First-principles data

compound; space group; functional; formation energy [eV/atom]
tetragonal SrRhSi; P4/nmm; BEEF-vdW; -0.74
tetragonal Li₂CdSnSe₄; I-42m; DFT (LDA); -0.76
orthorhombic Ba₃SrPt₄Ni₄; Pmm2; vdW-DF2; -0.58
trigonal HfMoGaC; P-3m1; PET-OMAD-S (machine-learned potential); -0.49